Simulation summary

Crystal  Symmetry  System  Theory  Remark  Surface energy [J/m2]
chalcopyrite copper gallium diselenide  I-42d, tetragonal  (110) surface, 7.9-Å-thick slab  GGA-PBEsol  -  0.43
triclinic niobium dioxide  P-1, triclinic  (010) surface, 8.6-Å-thick slab  MACE-MPA-0 (machine-learned potential)  -  0.83
monoclinic Ni7Cu3  C2/m, monoclinic  (110) surface, 10.1-Å-thick slab  LDA  doubtful: it includes the strain energy of another functional's geometry  3.07
LaRhAsF  P4/nmm  (100) surface, 12.0 Å film  HSE  doubtful: it includes the strain energy of another functional's geometry  0.93
rhombohedral Hf2TiNbN4  R3m, rhombohedral  (11-20) surface, 6.2-Å-thick slab  HSE  doubtful: it includes the strain energy of another functional's geometry  2.60
monoclinic Ca2AlBiO6  P2_1/c, monoclinic  (010) surface, 5.6-Å-thick slab  r2SCAN+D3(BJ)-ATM  -  1.37
rhombohedral In3Se  R-3m, rhombohedral  (11-20) surface, 7.8-Å-thick slab  HSE  doubtful: it includes the strain energy of another functional's geometry  0.30
tetragonal K2MgSnTe4  I-42m, tetragonal  (100) surface, 12.8-Å-thick slab  r²SCAN  -  0.20
MgCdZn3Te5  Cm  (010) surface, 6.6 Å film  r2SCAN+rVV10+SOC  doubtful: it includes the strain energy of another functional's geometry  0.43
Mg4GaSn5  P4/mmm  (110) surface, 9.4 Å film  WC  doubtful: it includes the strain energy of another functional's geometry  0.55
orthorhombic TlCNS  Pbcm, orthorhombic  (010) surface, 6.7-Å-thick slab  r²SCAN  -  0.16
tetragonal Sr5Au4Ge  P4/mmm, tetragonal  (101) surface, 11.0-Å-thick slab  MACE-MPA-0 (machine-learned potential)  -  0.62
cubic Rh3Ga  Pm-3m, cubic  (311) surface, 11.4-Å-thick slab  HSE  doubtful: it includes the strain energy of another functional's geometry  2.03
monoclinic CoNi2Sn4  C2/m, monoclinic  (001) surface, 10.0-Å-thick slab  r²SCAN  -  0.91
orthorhombic Mg2MnSe3  Imm2, orthorhombic  (100) surface, 8.4-Å-thick slab  optPBE-vdW  not the ground state; doubtful: it includes the strain energy of another functional's geometry  0.57
PtNi2Si4  R-3m  (11-20) surface, 5.5 Å film  SCAN+rVV10  doubtful: it includes the strain energy of another functional's geometry  1.91
KZnP  P63/mmc  (11-20) surface, 8.1 Å film  MACE-MPA-0 (machine-learned potential)  -  0.51
orthorhombic NbCo6Al5  Cmmm, orthorhombic  (010) surface, 18.3-Å-thick slab  vdW-DF2  doubtful: it includes the strain energy of another functional's geometry  1.47
hexagonal YbCdSn  P-62m, hexagonal  (10-10) surface, 19.4-Å-thick slab  HSE03  doubtful: it includes the strain energy of another functional's geometry  0.89
monoclinic NiNbO4  C2/m, monoclinic  (001) surface, 18.4-Å-thick slab  HSE  doubtful: it includes the strain energy of another functional's geometry  -0.55
monoclinic RbTlO  C2/m, monoclinic  (010) surface, 11.0-Å-thick slab  GGA-PBEsol  -  0.32
Al2VO5  Cmcm  (001) surface, 14.3 Å film  HSE  doubtful: it includes the strain energy of another functional's geometry  0.94
orthorhombic iron monoboride  Pnma, orthorhombic  (001) surface, 7.9-Å-thick slab  WC  doubtful: it includes the strain energy of another functional's geometry  3.20
monoclinic TiIrZn2  P2_1/m, monoclinic  (100) surface, 9.9-Å-thick slab  PET-MAD-S 1.6 (machine-learned potential)  -  1.57
tetragonal tantalum dioxide  I4_1/a, tetragonal  (110) surface, 3.4-Å-thick slab  r²SCAN  -  1.30
tetragonal K2NaSbO4  I-4, tetragonal  (100) surface, 9.2-Å-thick slab  LDA  doubtful: it includes the strain energy of another functional's geometry  0.46
Ta5Co  Cmmm  (010) surface, 13.3 Å film  GGA-PBEsol  -  2.74
Ni2ZrGe2  I4/mmm  (100) surface, 3.8 Å film  r²SCAN  -  1.76
tetragonal CaMnRhP2  I-4m2, tetragonal  (100) surface, 5.9-Å-thick slab  GGA-PBEsol  doubtful  1.72
monoclinic Co2Ag3Al3  Cm, monoclinic  (010) surface, 5.7-Å-thick slab  HSE03  doubtful: it includes the strain energy of another functional's geometry  1.23
orthorhombic Au2Ag  Cmcm, orthorhombic  (100) surface, 6.1-Å-thick slab  WC  doubtful: it includes the strain energy of another functional's geometry  1.34
tetragonal Np2Rh2In  P4/mbm, tetragonal  (100) surface, 3.7-Å-thick slab  r²SCAN  -  1.17